We ran r2SCAN+rVV10 on the reaction WF6 → WF5* + F* at a full inhibitor layer of bis(dimethylamino)dimethylsilane (bound by SiMe2(NMe2)2 → SiC4H12N* + C2H6N*; 1.3 per nm²) on clean W(110) surface (supercell area of 1.48 nm²) (remark: the inhibitors move aside, over an unknown barrier) and found that its min of the two reacting W-F distances at the TS is 2.19 angstrom, its d<sub>long</sub>(W-F) of the reacting pairs at the TS is 2.64 angstrom and its distance between the two reacting tungsten atoms at the transition state is 2.80 angstrom.